Computed values

compound, symmetry, system, theory, remark, "Ar LVM energy (lowest of 3 modes, fixed host) [meV]", intermediate ħω of the three localized Ar modes in a rigid host lattice [meV], highest of the three localised-mode energies of argon (frozen host) [meV]
Pd (palladium), No. 225, "Ar at an interstitial site, most stable, Ar replaces an Pd atom and kicks it out, 13 Pd around Ar, host Pd displaced off lattice sites", r2SCAN, "run without spin, though r2SCAN would give the crystal moments", 20, 22, 22